DFT results

Calculations on neutral antisite silver on the zinc sublattice in monoclinic Ag1 Pd3 Zn1 (No. 12) (30-atom host supercell, chemical potentials taken from the elemental phases) with DFT (PBEsol) yield an energy of formation of 1.4 eV.
Calculations on Se substituting for B in NiB (Cmcm) (1 in 12) with r²SCAN-L (remark: doubtful: it includes the strain energy of another functional's geometry) yield a substitution energy of 4.3 eV.
With hybrid DFT (HSE06), we obtain for the (010) surface of YAu6Al (C2/m) (6.5 Å film) a work function of 4.4 eV.
With SG4, we obtain for the (001) surface plane of tetragonal In1 Ti8 (No. 139) (3.9 Å slab) (remark: doubtful: it includes the strain energy of another functional's geometry) a surface energy per unit area of 1.8 J/m².
Experiment gives CuInS2 (chalcopyrite, I-42d) an electron affinity of 4.04 eV. With hybrid DFT (HSE06), we obtain for the (100) surface of CuInS2 (Pnma) (6.4 Å film) an electron affinity χ of 4.2 eV.
Calculations on tetragonal Cr1 Nb2 Ru1 (No. 123) with hybrid DFT (HSE06) yield a calculated band gap of 0.0 eV.
With hybrid DFT (HSE06), we obtain for a neutral vacant palladium site (next to 2 Al, 6 Au and 5 Pd) in orthorhombic Al1 Au5 Pd6 (No. 71) (supercell size: 24 atoms) a near-Fermi-level density of states (DOS, window half-width ≈ 0.4 eV) of 0.237 states/eV per atom.
With DFT (r2SCAN), we obtain for beta-aluminum titanate (No. 63) a cell volume per atom of 10 Å³ per atom.
Calculations on Hf3Zr6Ti3Fe2Se4 (P31m) with PET-OMat-S (machine-learned potential) yield an elastic constant C44 of 65.49 GPa, a highest Γ-point phonon frequency of the simulation cell of 266.2 1/cm, a ΔH_mix relative to Hf3Zr3FeSe2 (P31m) and Zr3Ti3FeSe2 (P31m) of 21.53 meV per atom, a Poisson's ratio (Hill) of 0.288, a polycrystalline longitudinal sound velocity of 4.851 km s⁻¹ and a polycrystalline shear wave velocity of 2.647 km s⁻¹.
With hybrid DFT (HSE06), we obtain for the (010) surface of CaNi2P4 (Fddd) (4.6 Å film) (remark: doubtful: it includes the strain energy of another functional's geometry) a surface energy per unit area of 0.9 J/m².
With DFT (r2SCAN), we obtain for the (010) surface plane of monoclinic La3 Ru1 Te1 (No. 12) (4.3 Å slab) a mean nearest-neighbour (NN) spacing of 2.701 Å, a film thickness (nucleus to nucleus) of 3.332 Å and a shortest interatomic distance d_min of 2.386 Å.
With HISS, we obtain for tetragonal Pd3 Pt2 (No. 139) a near-Fermi-level density of states (DOS, window half-width ≈ 0.4 eV) of 1.129 states/eV per atom.
With HSEsol, we obtain for the (11-20) surface plane of trigonal Nb2 Ta6 Ti1 (No. 164) (6.9 Å slab) a work function of 5.0 eV.
With MS-B86bl, we obtain for tetragonal Cu1 Ti1 Zr1 (No. 129) a cell volume per atom of 17 Å³ per atom.
With hybrid DFT (HSE06), we obtain for monoclinic Be1 Mg1 Se2 (No. 8) a calculated band gap of 3.7 eV.
With HISS, we obtain for the (100) surface plane of orthorhombic B2 Ni5 Zr1 (No. 71) (8.4 Å slab) a work function of 4.4 eV.
With SG4, we obtain for the (010) surface plane of monoclinic Co2 Sn3 Y3 (No. 12) (10.8 Å slab) (remark: doubtful: it includes the strain energy of another functional's geometry) a surface energy per unit area of 1.6 J/m².
Calculations on orthorhombic Nb1 Sb1 Zr1 (No. 62) with DFT (r2SCAN) yield a ΔEf of -0.6 eV per atom.
With DFT (r2SCAN), we obtain for the (10-10) surface of Li2NbF6 (P-31m) (8.6 Å film) (remark: doubtful: a missing or small moment may come from starting with too little spin, or none) a work function of 2.8 eV.
With DFT (r2SCAN), we obtain for the (010) surface plane of monoclinic Ag2 Ba4 N1 (No. 11) (7.7 Å slab) (remark: doubtful: the cells may differ in a second way, such as a distortion that only some of them made, so their differences needn't come from the stated change) a surface energy per unit area of 0.2 J/m².
With rVV10, we obtain for a two-dimensional (2D) nanosheet of trigonal Hf2 S3 Se3 Zr1 (No. 157) (2-layer) an electron effective mass m* of 0.44 mₑ.
With HSE06+D3(BJ), we obtain for a neutral Sn vacancy (next to 6 S) in HfSnS2Te2 (P3m1) (36-atom cell, from the pure elements) (remark: doubtful: it includes the strain energy of another functional's geometry) an energy of formation of 7.6 eV.
With hybrid DFT (HSE06), we obtain for the (100) surface of EuIn2Ir4Ge4 (I-42m) (10.4 Å film) a magnetization M of 0.7 μ_B/atom.
With DFT (LDA), we obtain for the (100) surface plane of tetragonal Cs2 Sn1 Te4 Zn1 (No. 121) (4.5 Å slab) a calculated lowest direct bandgap of 1.456 eV.